Relaxed structures from a DFT study of an extra S atom in amorphous Ta4N5

They can include metastable forms, forms that only their symmetry keeps from distorting, and reference structures, such as a clean host or a free molecule. Many lattices were held, and may come from another functional. Learned potentials proposed many of the starting structures, and made any amorphous part.

A cell of the glass after its guest was taken out (65 N and 52 Ta atoms), relaxed in r2SCAN:
117
Lattice="11.1636 0.2478 0.2012 0.2435 11.2191 0.0495 0.196 0.0477 11.1104" pbc="T T T"
N 1.515 8.793 0.136
Ta 1.416 3.473 0.214
N 5.874 4.224 0.175
Ta 11.272 10.639 0.252
N 0.299 1.379 0.411
N 7.824 9.797 0.554
N 3.126 4.671 0.74
N 5.392 6.876 0.741
Ta 3.514 8.416 0.759
N 5.824 1.36 0.936
N 0.251 5.146 1.013
N 10.254 9.001 1.015
Ta 4.52 2.96 1.05
N 3.589 10.759 1.331
Ta 6.859 5.564 1.364
Ta 6.37 8.584 1.514
Ta 1.891 0.981 1.706
N 8.841 4.715 1.668
N 2.253 7.002 1.675
N 8.047 7.345 1.835
Ta 0.829 8.415 2.146
N 0.823 10.574 2.063
N 8.104 0.758 2.156
N 1.563 3.048 2.243
Ta 8.971 9.904 2.341
Ta 10.207 1.07 2.374
Ta 9.945 6.517 2.442
Ta 1.821 5.201 2.491
N 4.557 8.488 2.587
Ta 6.334 1.275 2.935
N 4.323 2.6 2.969
Ta 3.678 10.213 3.223
N 7.174 9.383 3.263
N 6.884 3.113 3.369
N 6.524 5.842 3.369
N 9.998 8.349 3.404
Ta 8.563 4.054 3.593
N 9.908 2.649 3.707
N 3.489 5.588 3.719
Ta 5.263 4.361 3.814
N 5.235 11.232 3.857
Ta 0.763 2.581 3.998
N 10.053 10.983 4.012
Ta 7.519 7.473 4.059
N 2.261 8.831 4.103
Ta 1.152 10.79 4.18
N 0.911 4.685 4.275
N 9.198 5.949 4.288
Ta 3.83 7.515 4.303
Ta 3.917 1.595 4.719
N 7.261 0.74 4.92
N 5.669 8.042 5.081
Ta 10.201 9.282 5.164
Ta 6.47 10.101 5.153
Ta 9.147 1.307 5.355
N 2.268 2.722 5.403
N 2.976 11.171 5.358
Ta 6.454 2.686 5.59
Ta 2.75 4.821 5.574
N 0.303 7.544 5.567
N 8.223 8.99 5.628
N 11.233 1.27 5.682
N 4.662 3.974 5.731
N 8.493 3.214 5.802
Ta 10.969 5.96 5.8
Ta 8.354 5.273 6.149
N 3.368 6.907 6.291
Ta 1.856 8.721 6.312
N 4.91 1.42 6.538
Ta 1.653 1.206 6.679
N 1.195 5.157 6.956
Ta 4.961 8.17 6.996
Ta 4.076 10.624 7.198
N 9.454 6.552 7.315
N 10.53 9.653 7.283
N 6.286 10.209 7.344
Ta 8.425 9.98 7.365
N 8.65 0.793 7.471
Ta 4.273 3.353 7.622
N 1.794 10.44 7.551
Ta 8.723 2.965 7.892
Ta 6.364 1.05 7.956
N 7.505 4.723 7.991
N 1.466 7.742 8.121
N 2.566 2.384 8.164
Ta 2.813 6.051 8.205
N 0.294 1.605 8.344
Ta 10.559 7.856 8.293
Ta 0.943 3.708 8.39
Ta 10.891 11.206 8.485
Ta 7.797 6.624 8.646
N 6.139 7.663 8.599
N 4.6 4.915 8.807
N 8.719 8.653 9.023
N 10.098 4.049 9.065
N 5.206 2.121 9.253
Ta 2.273 9.274 9.294
N 3.686 10.9 9.301
Ta 6.521 3.645 9.382
Ta 1.932 1.108 9.7
N 1.772 4.937 9.692
Ta 6.808 9.284 9.765
N 6.85 11.298 9.8
N 3.347 7.319 10.028
N 8.172 2.525 10.07
N 10.803 7.057 10.196
N 9.9 11.395 10.183
Ta 10.257 2.327 10.313
N 8.203 6.048 10.51
Ta 4.673 0.312 10.728
Ta 4.556 5.717 10.669
Ta 1.494 6.681 10.948
Ta 10.009 5.14 10.983
Ta 9.067 8.003 11.045
N 5.38 9.458 11.089
Ta 7.987 0.717 11.239
N 3.2 1.97 11.166

A cell of the glass after its guest was taken out (65 N and 52 Ta atoms), relaxed in r2SCAN:
117
Lattice="11.1636 0.2478 0.2012 0.2435 11.2191 0.0495 0.196 0.0477 11.1104" pbc="T T T"
N 1.488 8.763 0.107
Ta 1.374 3.449 0.171
N 0.332 1.344 0.35
N 5.828 4.179 0.338
N 7.777 9.7 0.578
N 3.122 4.61 0.748
N 5.795 1.295 0.835
N 5.423 6.763 0.825
Ta 3.471 8.41 0.78
Ta 4.413 2.855 0.995
N 0.289 5.107 0.979
N 10.213 9.004 0.956
N 3.626 10.731 1.443
N 2.198 6.981 1.64
Ta 6.326 8.444 1.591
Ta 1.916 0.946 1.694
N 8.893 4.662 1.706
Ta 6.843 5.402 1.683
N 8.003 7.183 1.841
N 0.809 10.559 2.014
N 8.066 0.834 2.06
Ta 0.756 8.386 2.086
N 1.521 3.022 2.197
Ta 10.183 1.028 2.304
Ta 8.96 9.908 2.297
Ta 9.998 6.409 2.433
Ta 1.919 5.187 2.504
N 4.478 8.459 2.613
Ta 6.321 1.505 2.848
N 4.168 2.448 2.821
N 6.688 3.523 3.287
N 9.937 8.305 3.348
N 7.149 9.295 3.295
Ta 3.792 10.224 3.373
N 9.861 2.572 3.636
N 5.093 0.191 3.704
Ta 8.58 4.098 3.698
N 3.568 5.644 3.73
Ta 0.71 2.606 3.936
Ta 7.745 7.401 4.009
N 10.044 10.958 3.975
N 2.13 8.907 4.113
Ta 1.151 10.81 4.105
N 0.889 4.721 4.223
Ta 5.644 5.168 4.162
N 9.298 5.915 4.401
Ta 3.618 7.659 4.359
N 7.327 0.95 4.725
Ta 3.971 1.74 4.713
Ta 6.595 10.272 5.037
Ta 10.201 9.283 5.124
N 4.893 9.128 5.203
N 3.052 11.258 5.233
Ta 9.199 1.351 5.254
N 2.214 2.737 5.315
N 0.118 1.029 5.407
N 6.36 6.664 5.432
Ta 6.489 2.819 5.492
Ta 2.75 4.74 5.497
N 0.297 7.467 5.468
N 4.619 3.842 5.617
N 8.252 9.005 5.609
N 8.656 3.37 5.806
Ta 10.924 5.966 5.822
Ta 7.961 5.388 6.122
N 3.359 6.858 6.303
Ta 1.775 8.597 6.446
N 5.049 1.408 6.471
Ta 1.716 1.181 6.632
N 1.221 5.128 6.917
Ta 5.105 7.898 6.893
Ta 4.142 10.462 7.003
N 10.588 9.551 7.247
N 6.351 10.211 7.197
N 9.408 6.422 7.295
N 8.639 0.755 7.426
Ta 8.448 9.943 7.385
N 1.87 10.402 7.437
Ta 4.347 3.349 7.651
Ta 8.665 2.831 7.799
Ta 6.396 1.074 7.937
N 7.358 4.608 7.98
N 2.669 2.389 8.082
Ta 2.84 5.986 8.184
N 0.394 1.565 8.27
N 1.434 7.688 8.252
Ta 10.51 7.758 8.329
Ta 0.944 3.667 8.365
Ta 10.936 11.177 8.405
Ta 7.753 6.553 8.649
N 6.13 7.671 8.643
N 4.581 4.958 8.83
N 10.108 3.991 8.928
N 8.72 8.572 9.02
N 5.381 2.327 9.147
N 3.834 10.859 9.129
Ta 2.327 9.328 9.297
Ta 1.988 1.087 9.629
Ta 6.734 3.656 9.621
N 1.785 4.898 9.671
N 6.841 11.221 9.754
Ta 6.831 9.212 9.852
N 3.378 7.258 10.075
N 9.906 11.34 10.097
Ta 10.329 2.269 10.2
N 8.284 2.558 10.186
N 10.76 6.96 10.196
N 8.208 5.893 10.432
Ta 4.568 5.701 10.743
Ta 1.467 6.651 10.886
Ta 4.827 11.353 10.857
Ta 9.958 5.024 10.987
N 3.21 1.891 11.088
Ta 9.041 7.874 11.094
N 5.361 9.351 11.138
Ta 7.984 0.625 11.187
Ta 11.461 10.668 11.304

A cell of the glass with one added S atom (65 N, 1 S and 52 Ta atoms), relaxed in r2SCAN:
118
Lattice="11.4578 0.0755 -0.0784 0.0746 11.0263 -0.0759 -0.0789 -0.076 11.0974" pbc="T T T"
N 3.615 3.118 0.031
Ta 6.365 7.684 0.135
Ta 4.389 5.295 0.237
Ta 10.891 4.909 0.275
N 0.35 6.654 0.295
Ta 9.752 10.06 0.257
Ta 0.902 8.632 0.426
N 8.128 8.587 0.544
N 6.48 0.829 0.6
Ta 3.827 8.787 0.672
N 3.666 10.781 0.709
N 1.436 1.635 0.764
Ta 5.529 2.599 0.819
N 10.412 0.972 1.028
N 6.323 5.893 1.116
Ta 9.976 7.492 1.163
Ta 8.506 1.889 1.301
N 1.203 4.132 1.344
Ta 8.215 5.038 1.684
N 9.88 3.877 1.797
N 2.506 7.897 1.81
N 5.635 8.741 1.919
N 0.966 10.044 1.85
Ta 1.491 6.111 1.994
Ta 11.45 2.612 2.083
N 6.862 3.285 2.104
N 3.509 5.384 2.056
Ta 3.005 3.422 2.228
Ta 5.185 10.913 2.196
N 4.19 1.757 2.294
N 9.777 9.416 2.287
Ta 2.271 0.473 2.392
Ta 7.692 8.9 2.626
N 8.674 6.915 2.76
Ta 5.611 4.838 2.907
S 7.424 0.281 3.036
Ta 10.976 10.983 2.965
N 9.474 1.781 3.263
Ta 1.519 8.814 3.429
Ta 10.258 5.265 3.471
N 7.837 4.837 3.745
N 0.762 6.135 3.768
Ta 10.313 8.127 3.956
Ta 5.213 8.461 3.993
Ta 7.426 2.74 4.123
N 11.414 3.586 4.139
N 5.446 6.436 4.148
N 2.904 3.437 4.204
N 1.384 10.838 4.174
N 5.184 10.652 4.325
Ta 4.612 1.862 4.363
Ta 1.413 2.016 4.627
N 8.491 8.796 4.623
N 5.544 3.71 4.748
Ta 7.623 6.806 4.67
N 3.252 8.517 4.67
Ta 10.011 1.987 5.131
Ta 3.282 10.506 5.111
N 9.831 6.409 5.293
N 0.566 8.373 5.31
Ta 7.194 10.251 5.256
Ta 1.094 4.939 5.436
N 6.5 1.523 5.747
Ta 11.459 10.455 5.742
N 3.117 1.527 5.82
N 8.608 3.355 5.781
N 6.131 8.265 5.812
N 9.236 0.25 5.917
N 3.003 5.679 5.895
Ta 3.401 3.62 6.228
Ta 5.214 6.234 6.232
Ta 2.355 7.487 6.19
N 0.309 1.446 6.347
N 7.162 5.688 6.354
Ta 6.587 3.568 6.604
Ta 11.031 7.338 6.796
N 1.966 10.128 6.839
Ta 9.267 4.941 6.921
N 11.363 4.851 6.93
N 4.532 10.583 7.075
N 7.298 10.122 7.271
N 4.888 4.603 7.461
N 10.763 9.444 7.462
N 4.155 7.522 7.576
Ta 2.955 0.845 7.728
Ta 5.959 1.003 7.707
Ta 0.232 2.873 7.843
Ta 5.596 9.137 7.816
Ta 9.197 10.809 7.784
N 9.565 6.725 8.048
N 1.288 7.444 8.011
N 2.367 2.944 8.108
N 7.99 4.188 8.337
N 10.408 1.284 8.502
Ta 1.113 9.494 8.605
N 7.706 1.152 8.861
Ta 4.295 3.369 8.926
Ta 2.985 7.008 9.1
N 4.489 1.291 9.219
Ta 9.032 2.664 9.233
N 1.738 0.331 9.274
N 6.996 6.877 9.438
N 8.742 9.627 9.482
Ta 8.811 7.58 9.587
N 2.836 5.112 9.728
N 11.015 3.503 9.778
N 5.689 9.275 9.845
Ta 7.355 4.928 10.03
Ta 7.045 10.72 10.049
N 2.347 8.648 10.106
N 11.379 10.049 10.191
Ta -0.052 0.984 10.375
Ta 1.616 3.537 10.365
N 5.659 3.954 10.359
Ta 2.97 1.062 10.623
N 4.354 7.076 10.654
N 9.018 5.907 10.949
N 8.172 3.229 10.995

A cell of the glass with one added S atom (65 N, 1 S and 52 Ta atoms), relaxed in r2SCAN:
118
Lattice="11.4578 0.0755 -0.0784 0.0746 11.0263 -0.0759 -0.0789 -0.076 11.0974" pbc="T T T"
N 3.526 3.243 -0.037
Ta 6.404 7.707 0.092
Ta 4.371 5.278 0.238
Ta 10.633 4.739 0.251
N 0.283 6.592 0.292
Ta 9.858 10.121 0.326
Ta 0.885 8.601 0.46
N 8.122 8.728 0.515
Ta 3.801 8.678 0.646
Ta 5.485 2.627 0.776
N 3.776 10.621 0.768
N 6.796 0.886 0.918
N 1.57 1.609 1.051
Ta 9.962 7.48 1.129
N 10.44 0.982 1.188
N 1.085 4.159 1.188
N 6.254 5.979 1.161
Ta 8.546 2.012 1.301
Ta 8.179 5.057 1.595
N 2.462 7.82 1.81
N 5.6 8.742 1.901
N 1.029 10.008 1.899
N 4.106 1.665 2.046
N 6.858 3.389 1.995
N 9.824 3.772 1.957
N 3.44 5.295 2.049
Ta 1.413 6.074 1.964
Ta 2.81 3.321 2.1
Ta 5.457 10.953 2.092
Ta 0.042 2.506 2.187
N 9.757 9.426 2.334
Ta 2.435 0.296 2.514
Ta 7.737 8.845 2.582
N 8.627 6.943 2.704
Ta 5.545 4.873 2.88
Ta 11.047 10.906 3.002
N 8.865 1.612 3.301
Ta 10.214 5.197 3.474
Ta 1.57 8.772 3.481
N 6.738 10.24 3.625
N 7.763 4.907 3.693
N 4.28 10.801 3.739
N 0.693 6.177 3.768
Ta 10.449 7.983 3.898
Ta 7.338 2.905 4.021
Ta 5.187 8.677 4.023
Ta 4.406 1.959 4.139
N 2.759 3.5 4.143
N 5.466 6.571 4.115
N 11.31 3.568 4.168
N 1.408 10.808 4.27
Ta 1.359 2.02 4.618
Ta 7.63 6.807 4.651
N 8.705 8.666 4.717
N 5.4 3.772 4.789
N 3.279 8.575 4.787
Ta 9.851 1.891 5.038
N 9.83 6.341 5.267
Ta 1.149 4.931 5.363
N 0.591 8.379 5.379
Ta 3.191 10.581 5.407
Ta 7.498 9.941 5.463
S 6.345 1.304 5.621
N 8.559 3.352 5.705
N 6.221 8.299 5.832
Ta 11.424 10.451 5.798
N 3.101 1.612 5.867
N 3.049 5.698 5.882
N 9.238 0.149 5.994
N 0.159 1.475 6.247
Ta 3.501 3.644 6.151
Ta 5.253 6.343 6.18
Ta 2.371 7.468 6.221
N 7.167 5.704 6.325
Ta 6.577 3.609 6.673
Ta 9.306 4.929 6.847
Ta 11.057 7.342 6.818
N 11.4 4.84 6.852
N 1.887 10.262 6.99
N 4.563 10.661 7.234
N 4.901 4.682 7.469
N 4.188 7.626 7.537
N 10.752 9.412 7.527
N 7.295 10.166 7.492
Ta 0.234 2.878 7.727
Ta 3.034 0.982 7.925
Ta 9.265 10.85 7.941
Ta 6.046 1.057 8.042
N 9.579 6.678 8.03
N 1.292 7.473 8.022
Ta 5.59 9.195 7.997
N 2.322 3.016 8.13
N 8.017 4.213 8.28
N 10.5 1.285 8.524
Ta 1.095 9.552 8.711
Ta 4.258 3.478 8.931
Ta 3.038 7.105 9.076
N 7.78 1.145 9.211
Ta 9.11 2.707 9.187
N 1.846 0.363 9.434
N 4.607 1.403 9.446
N 7.012 6.965 9.37
Ta 8.867 7.611 9.533
N 8.867 9.644 9.535
N 11.079 3.55 9.646
N 2.863 5.218 9.645
Ta 7.349 4.995 9.923
N 5.682 9.341 9.995
Ta 1.583 3.788 10.242
N 2.328 8.644 10.15
N 11.445 10.169 10.275
Ta 7.232 10.656 10.298
N 5.721 3.976 10.379
Ta 0.016 1.17 10.485
N 4.42 7.058 10.608
Ta 2.982 1.114 10.873
N 8.948 6.015 10.9
N 8.452 3.504 10.973
